When Na2LiMnH6 (P-3m1) is calculated with r²SCAN+rVV10, the volume is 11.1 Å³ per atom.